Simulation summary

Formula  Symmetry  Case  Theory  Remark  Result
orthorhombic ZnCoTe2  Pmmm, orthorhombic  -  DFT-PBEsol  doubtful  DOS near EF (about ±0.4 eV) 0.967 states/eV per atom
monoclinic CrMn3O8  C2/m, monoclinic  +1.6% uniaxial strain parallel to [001]  optB88-vdW  -  DOS near EF (about ±0.4 eV) 0.316 states/eV per atom; electron spin polarization in an energy window around EF -37.29 %; largest atomic spin magnetic moment 2.473 μB